First-principles data

| Compound | Symmetry | Functional | Remark | Formation energy referenced to the C2/m phases of IrCuO3 and IrCuS3 [meV per atom] |
|---|---|---|---|---|
| Ir2Cu2SO5 | Cm | DFT-LDA | doubtful: it includes the strain energy of another functional's geometry | 61.75 |